| compound | system | method | remark | ΔEB(Hf 4f) relative to the same atom in the defect-free system [eV] | initial-state contribution to the Hf 4f core-level shift relative to the same atom without the defect [eV] | final-state term of ΔEB(Hf 4f) relative to the same atom in the defect-free model [eV] |
|---|---|---|---|---|---|---|
| amorphous HfO₂ on an amorphous SiO₂ substrate | Hf atom (bonded to 7 O at 1.96 to 2.40 Å; bonded to the added O; 0.1 Å into the amorphous SiO2 from the interface) at interstitial O (charge -2; 1.4 Å into the amorphous SiO2 from the interface) in a stack | PBEsol ΔSCF on HSE06 geometries | atoms' shifts narrowly missed their lab check; one small model of the interface; includes a wider rearrangement of the stack; the frozen core made Hf's shifts 21% too large in test molecules | -0.56 | -0.61 | 0.05 |